Simulation summary

Task: estimate the DFT (r2SCAN) result for substitutional Al on the Mo site at the (112)[1-10] symmetric tilt grain boundary of C11b MoSi2 (solute concentration per unit boundary area: 4.89 nm⁻²).
Answer: shortest Al-Si contact 2.67 Å, Bader charge of the Al solute 1.55 e and expansion normal to the boundary relative to the clean boundary 0.39 Å

Task: estimate the DFT (r2SCAN) result for Al replacing Ti at the (011) twin boundary of C54-type TiSi2 (0.88 solute atoms per nm², with a the shortest axis and c the longest).
Answer: shortest Al-Si contact 2.70 Å, shortest Al-Ti contact 2.99 Å, Bader charge of the Al solute 1.64 e and expansion normal to the boundary relative to the clean boundary 0.01 Å